Relaxed structures from a DFT study of interstitial Cu at the Zn core of the 30° Shockley partial in ZnSe (F-43m)

They can include metastable forms and reference structures, such as a clean host or a free molecule. Learned potentials proposed many of the starting structures, and made any amorphous part.

The defect in the dipole's cell (CuSe288Zn288, charge -1), relaxed in r2SCAN:
577
Lattice="21.4935 -19.6491 0.9503 20.2659 19.6491 -1.1305 0 0 16.0278" pbc="T T T"
Se 11.008 9.372 -0.536
Zn 27.24 10.267 -0.52
Se 27.236 12.696 -0.48
Se 15.692 6.111 -0.377
Se 22.67 6.133 -0.351
Zn 24.97 6.968 -0.416
Se 17.988 9.385 -0.375
Se 24.94 9.412 -0.429
Zn 13.332 10.173 -0.438
Zn 20.303 10.21 -0.374
Se 13.358 12.644 -0.435
Zn 15.683 13.46 -0.358
Zn 22.63 13.501 -0.382
Zn 22.74 3.684 -0.271
Zn 18.003 6.926 -0.345
Se 20.313 12.664 -0.349
Se 22.664 15.949 -0.312
Zn 18.072 16.76 -0.262
Zn 20.619 0.409 -0.084
Se 25.331 -0.402 -0.04
Zn 13.695 0.39 -0.03
Se 23.13 -3.674 0.097
Zn 18.455 -2.863 0.087
Zn 25.442 -2.859 0.119
Se 27.872 -6.945 0.249
Se 16.168 -3.689 0.151
Se 30.212 -3.598 0.22
Se 13.922 -6.963 0.336
Zn 30.189 -6.094 0.32
Zn 11.546 -2.863 0.293
Zn 30.896 0.784 0.379
Zn 9.291 -6.143 0.547
Se 9.272 -3.727 0.619
Zn 32.59 -2.938 0.586
Se 37.233 -3.725 0.669
Zn 4.723 -2.849 0.753
Se 39.703 -0.428 0.811
Se 4.805 -0.399 0.859
Zn 37.422 0.411 0.854
Se 32.993 -0.509 1.035
Zn 2.54 0.43 0.958
Zn 9.39 0.28 1.053
Se 37.576 2.862 1.064
Zn 5.121 3.676 1.198
Zn 33.049 3.79 1.211
Se 33.076 6.216 1.277
Se 9.817 2.762 1.369
Zn 7.518 6.895 1.402
Se 30.776 3.017 1.484
Se 12.165 6.042 1.538
Zn 28.416 7.039 1.452
Se 28.405 9.466 1.473
Zn 26.084 13.516 1.537
Zn 12.173 3.534 1.592
Zn 26.202 3.7 1.636
Se 26.139 6.148 1.581
Zn 14.48 6.88 1.614
Zn 21.493 6.946 1.649
Se 14.493 9.356 1.576
Se 21.467 9.396 1.627
Zn 16.812 10.18 1.626
Zn 23.776 10.228 1.58
Se 16.838 12.645 1.646
Se 23.773 12.672 1.611
Se 16.958 2.851 1.725
Se 23.917 2.862 1.738
Zn 19.256 3.669 1.743
Se 19.188 6.123 1.664
Zn 19.16 13.476 1.66
Se 19.209 15.934 1.734
Zn 21.537 16.778 1.707
Se 21.799 -0.415 1.931
Zn 17.15 0.4 1.916
Zn 24.084 0.417 1.902
Se 14.882 -0.425 1.974
Se 28.933 -0.366 2.032
Se 24.25 -16.765 2.112
Zn 19.631 -15.947 2.138
Se 19.636 -3.679 2.1
Se 26.66 -3.661 2.143
Zn 14.975 -2.868 2.142
Zn 21.937 -2.865 2.084
Se 19.702 -13.494 2.214
Se 26.659 -13.504 2.228
Zn 22.025 -12.67 2.194
Se 22.045 -10.212 2.215
Zn 24.367 -9.401 2.229
Se 17.389 -6.945 2.233
Se 24.363 -6.937 2.193
Zn 19.693 -6.128 2.183
Zn 26.686 -6.133 2.233
Zn 28.978 -2.84 2.189
Zn 15.122 -12.641 2.297
Se 29.018 -10.266 2.319
Se 15.109 -10.207 2.334
Zn 17.416 -9.387 2.254
Se 31.351 -6.961 2.344
Zn 12.75 -6.133 2.34
Se 12.705 -3.714 2.29
Zn 31.336 -9.447 2.4
Zn 10.459 -9.383 2.485
Se 10.446 -6.959 2.534
Zn 33.695 -6.222 2.525
Se 33.757 -3.757 2.597
Zn 8.133 -2.821 2.633
Se 5.826 -3.704 2.74
Zn 36.096 -2.922 2.687
Cu 31.212 -0.144 2.768
Zn 40.86 0.418 2.829
Se 36.357 -0.461 2.898
Zn 6.014 0.371 2.87
Se 8.224 -0.461 2.982
Se 1.381 -0.412 2.955
Zn 34.162 0.491 2.95
Zn 36.492 3.726 3.088
Se 6.262 2.843 3.201
Se 34.178 2.907 3.201
Zn 31.903 7.025 3.286
Zn 8.664 3.503 3.386
Zn 29.572 3.833 3.441
Se 8.671 6.031 3.41
Se 29.582 6.249 3.449
Zn 10.988 6.872 3.519
Se 11.003 9.362 3.468
Zn 27.238 10.267 3.487
Se 27.235 12.695 3.527
Se 13.433 2.799 3.635
Se 15.688 6.103 3.627
Zn 24.965 6.969 3.582
Se 17.987 9.382 3.632
Se 24.938 9.412 3.576
Zn 13.329 10.161 3.576
Zn 20.301 10.208 3.632
Se 13.36 12.634 3.588
Zn 22.63 13.5 3.624
Se 27.347 2.876 3.663
Zn 15.727 3.637 3.702
Zn 22.734 3.686 3.727
Se 22.667 6.134 3.654
Zn 17.999 6.922 3.659
Se 20.313 12.662 3.658
Zn 15.687 13.448 3.655
Se 22.665 15.948 3.699
Se 20.444 2.856 3.758
Zn 18.079 16.753 3.752
Se 11.441 -0.509 3.861
Se 18.329 -0.416 3.936
Se 25.25 -0.423 3.928
Zn 20.612 0.408 3.915
Zn 27.509 0.432 3.88
Zn 13.65 0.325 3.98
Se 20.766 -16.776 4.136
Zn 23.102 -15.949 4.119
Se 23.127 -3.681 4.102
Zn 18.447 -2.863 4.092
Zn 25.439 -2.877 4.121
Se 23.171 -13.489 4.195
Zn 18.57 -12.661 4.227
Zn 25.505 -12.684 4.225
Se 25.527 -10.217 4.239
Zn 20.886 -9.397 4.219
Se 20.867 -6.944 4.189
Zn 16.213 -6.125 4.237
Zn 23.18 -6.137 4.188
Se 16.157 -3.685 4.154
Se 30.193 -3.658 4.243
Se 16.254 -13.483 4.292
Se 18.572 -10.213 4.253
Zn 13.94 -9.39 4.344
Zn 27.858 -9.426 4.304
Se 13.916 -6.959 4.337
Se 27.859 -6.948 4.256
Zn 30.186 -6.15 4.334
Zn 11.563 -2.843 4.331
Se 11.626 -10.197 4.472
Zn 9.286 -6.129 4.557
Se 9.271 -3.72 4.617
Zn 32.539 -2.975 4.563
Se 37.238 -3.736 4.689
Zn 4.723 -2.849 4.764
Se 32.684 -0.448 4.777
Se 39.726 -0.435 4.842
Se 4.806 -0.4 4.884
Zn 37.464 0.425 4.91
Zn 2.541 0.429 4.973
Se 37.595 2.871 5.086
Zn 30.627 0.693 5.244
Zn 5.109 3.681 5.19
Zn 33.069 3.797 5.204
Se 33.058 6.214 5.281
Se 9.899 2.768 5.443
Zn 7.512 6.909 5.378
Se 30.745 3.042 5.451
Se 12.185 6.086 5.544
Zn 28.409 7.036 5.46
Se 28.403 9.461 5.479
Zn 26.09 13.524 5.542
Zn 12.207 3.604 5.591
Zn 26.167 3.719 5.643
Se 26.129 6.159 5.588
Zn 14.502 6.896 5.622
Se 14.502 9.367 5.589
Se 21.467 9.398 5.633
Zn 16.821 10.183 5.636
Zn 23.776 10.233 5.585
Se 23.778 12.678 5.618
Se 16.95 2.85 5.727
Se 23.897 2.86 5.743
Zn 19.248 3.668 5.746
Se 19.184 6.123 5.67
Zn 21.489 6.947 5.654
Se 16.843 12.646 5.659
Zn 19.165 13.473 5.67
Se 19.212 15.93 5.747
Zn 21.538 16.776 5.717
Zn 10.275 0.279 5.772
Se 21.784 -0.419 5.934
Se 28.674 -0.428 5.948
Zn 17.145 0.401 5.924
Zn 24.066 0.415 5.909
Se 14.88 -0.43 5.99
Se 24.243 -16.764 6.121
Se 19.631 -3.682 6.103
Zn 21.932 -2.869 6.089
Zn 19.651 -15.942 6.155
Se 19.706 -13.491 6.225
Se 26.656 -13.5 6.23
Zn 22.029 -12.671 6.204
Se 22.044 -10.214 6.224
Zn 24.366 -9.408 6.24
Se 17.385 -6.948 6.237
Se 24.355 -6.946 6.203
Zn 26.676 -6.151 6.25
Zn 19.69 -6.131 6.189
Se 26.637 -3.68 6.156
Zn 14.982 -2.87 6.16
Zn 28.964 -2.9 6.204
Zn 15.115 -12.643 6.303
Se 29.017 -10.256 6.318
Se 15.101 -10.209 6.339
Zn 17.412 -9.39 6.26
Se 12.715 -3.73 6.307
Zn 31.342 -9.453 6.41
Se 31.355 -6.965 6.36
Zn 12.751 -6.15 6.354
Zn 10.457 -9.39 6.491
Se 10.445 -6.967 6.537
Zn 33.687 -6.184 6.526
Se 33.723 -3.696 6.589
Se 5.842 -3.692 6.747
Zn 8.165 -2.854 6.652
Zn 36.076 -2.909 6.682
Se 36.189 -0.431 6.847
Se 8.215 -0.434 6.911
Zn 5.983 0.445 6.88
Zn 40.871 0.421 6.854
Se 1.384 -0.415 6.97
Zn 33.97 0.519 6.996
Zn 36.478 3.723 7.096
Se 6.275 2.887 7.199
Se 34.138 2.924 7.206
Zn 31.901 7.021 7.307
Zn 8.674 3.622 7.374
Se 8.666 6.103 7.404
Zn 29.545 3.821 7.472
Se 29.581 6.235 7.451
Zn 11.002 6.883 7.534
Se 11.01 9.372 7.481
Zn 27.235 10.272 7.49
Se 27.234 12.699 7.533
Se 13.447 2.829 7.642
Se 15.694 6.108 7.64
Zn 24.955 6.977 7.592
Se 17.991 9.381 7.642
Se 24.936 9.418 7.582
Zn 13.33 10.183 7.58
Zn 20.305 10.206 7.643
Se 13.353 12.66 7.587
Zn 22.633 13.498 7.633
Se 27.32 2.893 7.665
Zn 15.752 3.646 7.719
Zn 22.719 3.688 7.736
Se 22.661 6.135 7.66
Zn 18.006 6.922 7.672
Se 20.316 12.66 7.668
Zn 15.682 13.465 7.658
Se 22.668 15.946 7.706
Se 20.433 2.855 7.763
Zn 18.067 16.76 7.753
Se 11.454 -0.463 7.942
Se 18.321 -0.421 7.941
Se 25.225 -0.423 7.937
Zn 20.598 0.407 7.917
Zn 27.472 0.467 7.907
Zn 13.697 0.389 7.985
Zn 23.109 -15.946 8.133
Se 23.117 -3.683 8.109
Zn 18.448 -2.868 8.099
Zn 25.427 -2.878 8.137
Se 20.774 -16.774 8.153
Se 23.175 -13.488 8.205
Zn 18.56 -12.664 8.235
Zn 25.512 -12.687 8.236
Se 25.53 -10.22 8.248
Zn 20.88 -9.4 8.227
Se 20.86 -6.948 8.197
Zn 16.213 -6.133 8.244
Zn 23.173 -6.14 8.197
Se 16.162 -3.694 8.163
Se 16.24 -13.486 8.299
Se 18.565 -10.216 8.26
Zn 27.864 -9.433 8.316
Se 13.917 -6.969 8.349
Se 27.864 -6.951 8.267
Zn 30.187 -6.134 8.344
Se 30.199 -3.637 8.252
Zn 11.547 -2.864 8.307
Zn 13.938 -9.399 8.355
Se 11.622 -10.202 8.48
Zn 9.291 -6.144 8.56
Se 9.273 -3.728 8.633
Zn 32.546 -2.917 8.6
Se 37.223 -3.717 8.684
Zn 4.725 -2.848 8.769
Se 39.667 -0.426 8.825
Se 4.81 -0.4 8.877
Se 32.746 -0.423 8.899
Zn 37.381 0.412 8.882
Zn 2.547 0.43 8.98
Zn 9.393 0.28 9.069
Se 37.571 2.861 9.088
Zn 5.124 3.677 9.214
Zn 33.061 3.795 9.255
Se 33.056 6.214 9.297
Zn 30.716 0.68 9.45
Se 9.819 2.762 9.384
Zn 7.519 6.896 9.417
Se 30.736 3.042 9.456
Zn 28.403 7.046 9.463
Se 28.402 9.469 9.479
Zn 12.175 3.535 9.607
Se 12.167 6.044 9.553
Se 26.123 6.167 9.592
Zn 14.481 6.882 9.629
Se 14.494 9.36 9.589
Se 21.469 9.393 9.644
Zn 16.813 10.183 9.64
Zn 23.777 10.227 9.598
Se 23.775 12.67 9.628
Zn 26.085 13.516 9.553
Se 16.96 2.847 9.742
Se 23.883 2.861 9.747
Zn 26.148 3.73 9.666
Se 19.19 6.119 9.682
Zn 21.495 6.942 9.67
Se 16.837 12.649 9.659
Zn 19.16 13.477 9.674
Se 19.207 15.934 9.745
Zn 21.535 16.778 9.72
Zn 19.259 3.664 9.764
Se 21.753 -0.425 9.938
Se 28.681 -0.419 9.904
Zn 17.153 0.397 9.936
Zn 24.023 0.415 9.911
Se 14.884 -0.427 9.991
Se 24.253 -16.765 10.131
Se 19.624 -3.687 10.113
Zn 21.923 -2.874 10.099
Zn 19.63 -15.948 10.16
Se 19.697 -13.496 10.23
Se 26.66 -13.504 10.243
Zn 22.022 -12.674 10.21
Se 22.04 -10.217 10.23
Zn 24.363 -9.409 10.245
Se 17.381 -6.951 10.247
Se 24.354 -6.946 10.209
Zn 19.685 -6.135 10.197
Se 26.635 -3.676 10.162
Zn 14.975 -2.87 10.157
Zn 28.962 -2.894 10.221
Zn 15.111 -12.646 10.321
Se 29.019 -10.264 10.333
Se 15.1 -10.212 10.349
Zn 17.409 -9.393 10.27
Zn 26.675 -6.147 10.256
Se 12.705 -3.716 10.304
Zn 31.339 -9.446 10.419
Se 31.353 -6.961 10.366
Zn 12.749 -6.136 10.355
Zn 10.458 -9.386 10.502
Se 10.446 -6.962 10.548
Zn 33.684 -6.171 10.537
Se 33.723 -3.695 10.609
Zn 8.135 -2.822 10.648
Zn 36.072 -2.898 10.693
Se 5.829 -3.705 10.755
Zn 40.844 0.417 10.839
Se 36.216 -0.434 10.872
Zn 6.019 0.371 10.887
Se 8.228 -0.462 10.998
Se 1.369 -0.412 10.965
Zn 33.951 0.441 10.987
Zn 36.447 3.707 11.106
Se 6.265 2.844 11.217
Se 34.133 2.883 11.225
Zn 31.898 7.022 11.327
Zn 8.666 3.505 11.401
Se 8.673 6.033 11.424
Se 29.572 6.26 11.447
Zn 29.54 3.845 11.482
Zn 10.989 6.875 11.534
Se 11.004 9.366 11.486
Zn 27.24 10.266 11.502
Se 27.236 12.694 11.541
Se 13.436 2.799 11.65
Se 15.69 6.103 11.641
Zn 24.966 6.969 11.615
Se 17.988 9.382 11.645
Se 24.94 9.412 11.595
Zn 13.326 10.176 11.583
Zn 20.303 10.208 11.648
Se 13.355 12.65 11.587
Zn 22.631 13.499 11.639
Se 27.312 2.894 11.654
Zn 15.731 3.637 11.718
Se 22.67 6.128 11.675
Zn 18.002 6.921 11.676
Se 20.313 12.662 11.672
Zn 15.681 13.464 11.663
Se 22.664 15.948 11.711
Zn 27.427 0.461 11.843
Se 20.449 2.853 11.782
Zn 22.741 3.679 11.764
Zn 18.067 16.76 11.757
Se 11.445 -0.509 11.877
Se 25.181 -0.428 11.918
Zn 20.619 0.404 11.95
Se 18.333 -0.417 11.959
Zn 13.654 0.325 11.997
Zn 23.099 -15.949 12.134
Se 23.111 -3.689 12.115
Zn 18.447 -2.865 12.109
Zn 25.421 -2.877 12.145
Se 20.762 -16.778 12.153
Se 23.169 -13.49 12.21
Zn 18.554 -12.67 12.242
Zn 25.504 -12.685 12.24
Zn 20.878 -9.404 12.234
Se 20.858 -6.952 12.203
Zn 23.17 -6.144 12.204
Se 16.157 -3.686 12.169
Se 16.239 -13.497 12.308
Se 18.564 -10.221 12.267
Se 25.528 -10.218 12.253
Zn 27.86 -9.422 12.318
Se 27.865 -6.946 12.271
Zn 16.211 -6.126 12.253
Zn 30.189 -6.118 12.347
Se 30.213 -3.633 12.252
Zn 11.564 -2.843 12.346
Zn 13.938 -9.392 12.364
Se 13.915 -6.96 12.353
Se 11.624 -10.198 12.489
Zn 9.287 -6.13 12.571
Se 9.272 -3.72 12.631
Zn 32.559 -2.833 12.615
Se 37.227 -3.721 12.688
Zn 4.723 -2.849 12.778
Se 39.683 -0.428 12.833
Se 4.803 -0.4 12.895
Se 32.671 -0.385 12.903
Zn 37.399 0.407 12.892
Zn 2.537 0.428 12.981
Se 37.57 2.859 13.093
Zn 5.109 3.681 13.204
Zn 33 3.768 13.251
Se 33.059 6.202 13.304
Se 30.703 3.032 13.41
Zn 7.512 6.912 13.392
Se 9.899 2.768 13.456
Zn 28.418 7.035 13.482
Se 28.406 9.463 13.492
Zn 12.207 3.605 13.604
Se 12.185 6.086 13.557
Se 26.141 6.148 13.609
Zn 14.502 6.899 13.632
Se 14.501 9.37 13.593
Se 21.469 9.397 13.649
Zn 16.819 10.189 13.645
Zn 23.778 10.232 13.604
Se 23.778 12.677 13.633
Zn 26.092 13.521 13.557
Se 16.955 2.851 13.744
Zn 26.206 3.701 13.699
Se 19.188 6.123 13.687
Zn 21.494 6.946 13.674
Se 16.84 12.651 13.665
Zn 19.161 13.478 13.68
Zn 21.533 16.778 13.726
Se 28.571 -0.465 13.786
Zn 10.275 0.28 13.785
Se 23.924 2.854 13.773
Zn 19.254 3.668 13.768
Se 19.207 15.935 13.751
Zn 17.151 0.402 13.946
Se 14.885 -0.428 14.007
Se 21.811 -0.415 13.966
Zn 24.109 0.406 13.964
Se 24.243 -16.765 14.134
Se 19.633 -3.681 14.12
Zn 21.934 -2.866 14.109
Zn 30.711 0.659 14.1
Zn 19.624 -15.95 14.165
Se 19.697 -13.497 14.237
Se 26.656 -13.499 14.244
Zn 22.02 -12.677 14.218
Se 22.038 -10.22 14.237
Se 24.347 -6.955 14.216
Zn 19.69 -6.13 14.204
Se 26.618 -3.702 14.166
Zn 14.985 -2.868 14.176
Zn 28.931 -2.871 14.183
Zn 15.105 -12.649 14.324
Se 29.018 -10.254 14.331
Zn 17.41 -9.392 14.276
Zn 24.36 -9.415 14.253
Se 17.385 -6.948 14.252
Zn 26.667 -6.16 14.262
Se 12.718 -3.728 14.322
Se 15.102 -10.213 14.354
Zn 31.34 -9.441 14.424
Se 31.353 -6.954 14.372
Zn 12.753 -6.148 14.369
Zn 10.459 -9.388 14.509
Zn 33.688 -6.179 14.535
Se 10.446 -6.964 14.552
Se 33.743 -3.708 14.597
Zn 8.164 -2.854 14.666
Zn 36.085 -2.89 14.699
Se 5.842 -3.694 14.761
Zn 40.855 0.419 14.842
Se 8.213 -0.434 14.923
Se 36.228 -0.43 14.881
Zn 5.98 0.445 14.892
Zn 33.924 0.406 14.898
Se 1.373 -0.412 14.972
Zn 36.428 3.695 15.104
Se 6.274 2.886 15.212
Se 34.118 2.856 15.219
Zn 31.908 7.03 15.321
Zn 8.672 3.622 15.387
Se 8.665 6.102 15.417
Zn 29.667 3.838 15.488
Se 29.591 6.261 15.472
Zn 11 6.884 15.546
Se 13.446 2.83 15.655
Se 27.411 2.884 15.69
Zn 15.75 3.648 15.73
Zn 27.642 0.443 15.847
Se 20.447 2.857 15.782
Se 11.451 -0.462 15.955
Se 18.337 -0.416 15.96
Zn 23.102 -15.947 16.142
Se 20.767 -16.776 16.157
Se 23.174 -13.488 16.217
Zn 18.553 -12.672 16.247
Zn 25.511 -12.685 16.249
Zn 20.88 -9.399 16.24
Se 20.865 -6.944 16.211
Zn 23.178 -6.132 16.21
Se 16.239 -13.503 16.311
Se 18.566 -10.22 16.273
Se 25.532 -10.217 16.261
Zn 27.866 -9.427 16.33
Zn 16.218 -6.128 16.259
Zn 13.944 -9.392 16.369
Se 11.63 -10.191 16.496
